| Compound | Space group | Theory | Result |
|---|---|---|---|
| Co1 La1 Y3 | Pm-3m | DFT-r2SCAN | unscreened Drude plasma frequency ħω_p 2.52 eV; ħω of the lowest plasmon 11.36 eV; localised surface plasmon Q factor (−ε_1/ε_2) for 633 nm light 0.03; solar absorptance of an opaque sample 43 %; visible transmittance T_vis at a film thickness of 10 nm 26 %; absorptive part ε_2 of the interband dielectric function averaged from 800 to 2500 nm 31 |
| C3 Nb1 Ta2 | Immm | DFT-r2SCAN | unscreened Drude plasma frequency ħω_p 7.52 eV; unscreened plasma energy (minimum over polarisation directions) 7.08 eV; ħω of the lowest plasmon 18.27 eV; localised surface plasmon Q factor (−ε_1/ε_2) for 633 nm light 0.75; solar absorptance of an opaque sample 33 %; visible transmittance T_vis at a film thickness of 10 nm 45 % |
| Ag2 Al1 Sr1 Zn1 | Imm2 | DFT-r2SCAN | unscreened Drude plasma frequency ħω_p 5.70 eV; unscreened plasma energy (minimum over polarisation directions) 4.56 eV; ħω of the lowest plasmon 9.65 eV; localised surface plasmon Q factor (−ε_1/ε_2) for 633 nm light 1.0; solar absorptance of an opaque sample 27 %; visible transmittance T_vis at a film thickness of 10 nm 31 % |
| Sc2Pd9Bi | P4/mmm | DFT-r2SCAN | unscreened Drude plasma frequency ħω_p 2.81 eV; unscreened plasma energy (minimum over polarisation directions) 2.19 eV; solar absorptance of an opaque sample 42 %; visible transmittance T_vis at a film thickness of 10 nm 14 %; hyperbolic window width 0.00 eV; absorptive part ε_2 of the interband dielectric function averaged from 800 to 2500 nm 37 |
| Ge2 P1 Zn1 | Pmm2 | DFT-r2SCAN | unscreened Drude plasma frequency ħω_p 3.60 eV; unscreened plasma energy (minimum over polarisation directions) 2.06 eV; ħω of the lowest plasmon 16.25 eV; solar absorptance of an opaque sample 61 %; visible transmittance T_vis at a film thickness of 10 nm 45 %; hyperbolic window width 0.72 eV |
| C1 Co1 Th2 | Cmcm | DFT-r2SCAN | unscreened Drude plasma frequency ħω_p 3.74 eV; unscreened plasma energy (minimum over polarisation directions) 1.38 eV; ħω of the lowest plasmon 13.81 eV; localised surface plasmon Q factor (−ε_1/ε_2) for 633 nm light 0.06; solar absorptance of an opaque sample 40 %; visible transmittance T_vis at a film thickness of 10 nm 21 % |
| H2 Mg1 Sc2 | I4/mmm | DFT-r2SCAN | unscreened Drude plasma frequency ħω_p 3.43 eV; unscreened plasma energy (minimum over polarisation directions) 2.25 eV; ħω of the lowest plasmon 8.48 eV; localised surface plasmon Q factor (−ε_1/ε_2) for 633 nm light 0.35; solar absorptance of an opaque sample 47 %; visible transmittance T_vis at a film thickness of 10 nm 32 % |
| C2 Sc1 Ta2 | C2/c | DFT-r2SCAN | unscreened Drude plasma frequency ħω_p 3.25 eV; unscreened plasma energy (minimum over polarisation directions) 2.65 eV; ħω of the lowest plasmon 21.20 eV; localised surface plasmon Q factor (−ε_1/ε_2) for 633 nm light 0.02; solar absorptance of an opaque sample 46 %; visible transmittance T_vis at a film thickness of 10 nm 32 % |
| Ca3 Ge4 In2 | C2/m | DFT-r2SCAN | unscreened Drude plasma frequency ħω_p 1.60 eV; unscreened plasma energy (minimum over polarisation directions) 0.70 eV; ħω of the lowest plasmon 13.21 eV; solar absorptance of an opaque sample 48 %; visible transmittance T_vis at a film thickness of 10 nm 20 %; hyperbolic window width 0.00 eV |
| B2 Ga1 Ni5 | Immm | DFT-r2SCAN | unscreened Drude plasma frequency ħω_p 4.30 eV; unscreened plasma energy (minimum over polarisation directions) 3.47 eV; ħω of the lowest plasmon 19.83 eV; localised surface plasmon Q factor (−ε_1/ε_2) for 633 nm light 0.39; solar absorptance of an opaque sample 38 %; visible transmittance T_vis at a film thickness of 10 nm 28 % |
| Ti2Ir5Si | Pbam | DFT-r2SCAN | unscreened Drude plasma frequency ħω_p 2.74 eV; unscreened plasma energy (minimum over polarisation directions) 2.15 eV; solar absorptance of an opaque sample 44 %; visible transmittance T_vis at a film thickness of 10 nm 12 %; hyperbolic window width 0.00 eV; absorptive part ε_2 of the interband dielectric function averaged from 800 to 2500 nm 26 |
| C1 Ir6 Sc2 | Fm-3m | DFT-r2SCAN | unscreened Drude plasma frequency ħω_p 4.88 eV; ħω of the lowest plasmon 14.12 eV; solar absorptance of an opaque sample 45 %; visible transmittance T_vis at a film thickness of 10 nm 16 %; absorptive part ε_2 of the interband dielectric function averaged from 800 to 2500 nm 24 |
| Al4 Pd6 Sr1 | P-6m2 | DFT-r2SCAN | unscreened Drude plasma frequency ħω_p 3.95 eV; unscreened plasma energy (minimum over polarisation directions) 3.87 eV; ħω of the lowest plasmon 15.54 eV; localised surface plasmon Q factor (−ε_1/ε_2) for 633 nm light 0.47; solar absorptance of an opaque sample 38 %; visible transmittance T_vis at a film thickness of 10 nm 32 % |
| Ca1 Cu1 Pd1 Sr1 | Amm2 | DFT-r2SCAN | unscreened Drude plasma frequency ħω_p 4.06 eV; unscreened plasma energy (minimum over polarisation directions) 3.29 eV; ħω of the lowest plasmon 6.51 eV; localised surface plasmon Q factor (−ε_1/ε_2) for 633 nm light 0.50; solar absorptance of an opaque sample 44 %; visible transmittance T_vis at a film thickness of 10 nm 41 % |
| Mg1 Sn2 Sr1 Zn1 | P4/nmm | DFT-r2SCAN | unscreened Drude plasma frequency ħω_p 4.34 eV; unscreened plasma energy (minimum over polarisation directions) 1.19 eV; ħω of the lowest plasmon 11.95 eV; solar absorptance of an opaque sample 46 %; visible transmittance T_vis at a film thickness of 10 nm 18 %; hyperbolic window width 0.71 eV |
| Ti2Pd3Cu3 | R32 | DFT-r2SCAN | unscreened Drude plasma frequency ħω_p 3.55 eV; unscreened plasma energy (minimum over polarisation directions) 3.37 eV; ħω of the lowest plasmon 10.50 eV; solar absorptance of an opaque sample 47 %; visible transmittance T_vis at a film thickness of 10 nm 24 %; hyperbolic window width 0.00 eV |
| Co2 I1 Tb2 | P63/mmc | DFT-r2SCAN | unscreened Drude plasma frequency ħω_p 2.48 eV; unscreened plasma energy (minimum over polarisation directions) 1.16 eV; ħω of the lowest plasmon 14.84 eV; solar absorptance of an opaque sample 55 %; visible transmittance T_vis at a film thickness of 10 nm 33 %; hyperbolic window width 0.00 eV |
| Ca2 Cu15 Zn2 | R-3m | DFT-r2SCAN | unscreened Drude plasma frequency ħω_p 5.61 eV; unscreened plasma energy (minimum over polarisation directions) 5.33 eV; ħω of the lowest plasmon 10.66 eV; localised surface plasmon Q factor (−ε_1/ε_2) for 633 nm light 1.3; solar absorptance of an opaque sample 22 %; visible transmittance T_vis at a film thickness of 10 nm 36 % |
| Ca1 Cu2 In9 | I41/amd | DFT-r2SCAN | unscreened Drude plasma frequency ħω_p 4.09 eV; unscreened plasma energy (minimum over polarisation directions) 3.75 eV; ħω of the lowest plasmon 10.95 eV; localised surface plasmon Q factor (−ε_1/ε_2) for 633 nm light 1.1; solar absorptance of an opaque sample 20 %; visible transmittance T_vis at a film thickness of 10 nm 14 % |
| Al3 Pd2 Pt3 | Immm | DFT-r2SCAN | unscreened Drude plasma frequency ħω_p 5.49 eV; unscreened plasma energy (minimum over polarisation directions) 4.83 eV; ħω of the lowest plasmon 19.48 eV; localised surface plasmon Q factor (−ε_1/ε_2) for 633 nm light 0.49; solar absorptance of an opaque sample 36 %; visible transmittance T_vis at a film thickness of 10 nm 29 % |
| Al7 Mg1 | Fm-3m | DFT-r2SCAN | unscreened Drude plasma frequency ħω_p 10.03 eV; ħω of the lowest plasmon 15.51 eV; localised surface plasmon Q factor (−ε_1/ε_2) for 633 nm light 1.2; solar absorptance of an opaque sample 12 %; visible transmittance T_vis at a film thickness of 10 nm 7 %; absorptive part ε_2 of the interband dielectric function averaged from 800 to 2500 nm 65 |
| Ca2 Ge4 Ir3 | Cmce | DFT-r2SCAN | unscreened Drude plasma frequency ħω_p 3.08 eV; unscreened plasma energy (minimum over polarisation directions) 2.25 eV; ħω of the lowest plasmon 17.65 eV; solar absorptance of an opaque sample 44 %; visible transmittance T_vis at a film thickness of 10 nm 29 %; hyperbolic window width 0.00 eV |
| C14 TbOs2 | - | DFT-r2SCAN | unscreened Drude plasma frequency ħω_p 4.05 eV; unscreened plasma energy (minimum over polarisation directions) 3.89 eV; ħω of the lowest plasmon 8.72 eV; localised surface plasmon Q factor (−ε_1/ε_2) for 633 nm light 0.08; solar absorptance of an opaque sample 37 %; visible transmittance T_vis at a film thickness of 10 nm 16 % |
| Bi1 P4 Y5 | R-3m | DFT-r2SCAN | unscreened Drude plasma frequency ħω_p 2.47 eV; unscreened plasma energy (minimum over polarisation directions) 0.67 eV; ħω of the lowest plasmon 16.05 eV; solar absorptance of an opaque sample 62 %; visible transmittance T_vis at a film thickness of 10 nm 40 %; hyperbolic window width 0.13 eV |
| Ag1 Ga1 Sc1 Zn1 | F-43m | DFT-r2SCAN | unscreened Drude plasma frequency ħω_p 5.09 eV; ħω of the lowest plasmon 12.81 eV; localised surface plasmon Q factor (−ε_1/ε_2) for 633 nm light 0.15; solar absorptance of an opaque sample 44 %; visible transmittance T_vis at a film thickness of 10 nm 28 %; absorptive part ε_2 of the interband dielectric function averaged from 800 to 2500 nm 20 |
| Ir1 Nb1 Ti2 | P42/mmc | DFT-r2SCAN | unscreened Drude plasma frequency ħω_p 4.05 eV; unscreened plasma energy (minimum over polarisation directions) 3.65 eV; ħω of the lowest plasmon 13.48 eV; localised surface plasmon Q factor (−ε_1/ε_2) for 633 nm light 0.16; solar absorptance of an opaque sample 36 %; visible transmittance T_vis at a film thickness of 10 nm 15 % |
| Pd5 Sc1 Zr4 | P4/mmm | DFT-r2SCAN | unscreened Drude plasma frequency ħω_p 5.22 eV; unscreened plasma energy (minimum over polarisation directions) 4.31 eV; ħω of the lowest plasmon 11.31 eV; localised surface plasmon Q factor (−ε_1/ε_2) for 633 nm light 1.3; solar absorptance of an opaque sample 34 %; visible transmittance T_vis at a film thickness of 10 nm 55 % |
| B2 Ba1 Ca1 Pd8 | P6/mmm | DFT-r2SCAN | unscreened Drude plasma frequency ħω_p 3.36 eV; unscreened plasma energy (minimum over polarisation directions) 3.03 eV; ħω of the lowest plasmon 8.39 eV; solar absorptance of an opaque sample 44 %; visible transmittance T_vis at a film thickness of 10 nm 26 %; hyperbolic window width 0.00 eV |
| Sr2LaN2 | R-3m | r2SCAN+rVV10 | unscreened Drude plasma frequency ħω_p 2.15 eV; unscreened plasma energy (minimum over polarisation directions) 0.34 eV; ħω of the lowest plasmon 0.95 eV; interband transition threshold 1.19 eV; photon-energy span of the clear window above the plasmon 0.24 eV; solar absorptance of an opaque sample 74 % |
| Ni2 Pd1 Ta1 | I4/mmm | DFT-r2SCAN | unscreened Drude plasma frequency ħω_p 4.46 eV; unscreened plasma energy (minimum over polarisation directions) 4.11 eV; ħω of the lowest plasmon 15.27 eV; interband transition threshold 0.47 eV; solar absorptance of an opaque sample 45 %; visible transmittance T_vis at a film thickness of 10 nm 14 % |
| Cu1 Ni1 Rh1 Ta1 | I-4m2 | DFT-r2SCAN | unscreened Drude plasma frequency ħω_p 4.78 eV; unscreened plasma energy (minimum over polarisation directions) 4.12 eV; ħω of the lowest plasmon 10.93 eV; solar absorptance of an opaque sample 44 %; visible transmittance T_vis at a film thickness of 10 nm 16 %; hyperbolic window width 0.03 eV |
| Ir6 P1 Sc2 | Fm-3m | DFT-r2SCAN | unscreened Drude plasma frequency ħω_p 3.77 eV; ħω of the lowest plasmon 23.14 eV; solar absorptance of an opaque sample 43 %; visible transmittance T_vis at a film thickness of 10 nm 12 %; absorptive part ε_2 of the interband dielectric function averaged from 800 to 2500 nm 29 |